First-principles data

With HSE06@PBE, we obtain for ReLi2Cl6 (R-3) (remark: not the ground state) a largest local magnetic moment (spin contribution) of 2.199 Bohr magnetons.
Calculations on BaSrNiWO6 (#216) with mBJ yield a largest local magnetic moment (spin contribution) of 1.807 Bohr magnetons.